monoclinic AsSeI [P2₁/c] (on the r2SCAN+rVV10 structure) was studied in G0W0@PBE, where its calculated VBM–CBM gap equals 2.05 eV.
Within PBE0, monoclinic double perovskite NbYSr₂O₆ is found to have a heat of formation of -3.23 eV per atom.